Computed values

| Crystal | Space group | Case | Functional | Remark | Surface formation energy [J/m^2] |
|---|---|---|---|---|---|
| In5NiRh4(110) | P4/mmm, #123 | film 8.8 angstroms in thickness | LDA | doubtful: it includes the strain energy of another functional's geometry | 1.52 |
| PdNbSi(010) | Pnma, #62 | film 5.6 angstroms in thickness | PET-OMAD-S (machine-learned potential) | - | 2.46 |